Computed values

RPBE gives one Rh ad-atom on Rh(111), θ_N = 1/4 (remark: the same calculation in r2SCAN+rVV10 missed its lab check on metal adatoms; the added element's arrangement is assumed) an adsorption energy from the free atom (negative if bound) of -4.792 eV.